Calculations on C4GeSi3Sn2(010) (space group Imm2) (6.9 Å film) with mBEEF yield a WF of 4.99 eV.